PBE+D3(BJ) predicts that Si substituting for Ga (site 1 of 4) in Ga4Se3S (P3m1) (1 in 16) has a unit-cell edge length a of 3.741 Å, a c of 15.77 Å, a mean dopant–neighbour distance over the 4 closest atoms of 2.392 Å and a change in average atomic volume of -0.781 %.